Benchmark for Cs2NaGdBr6 (Fm-3m)

Density. Calculations give 4.16 g/cm³ with DFT (r2SCAN) and 4.3 g/cm³ with r2SCAN+rVV10. Experiment gives 4.19 g/cm³.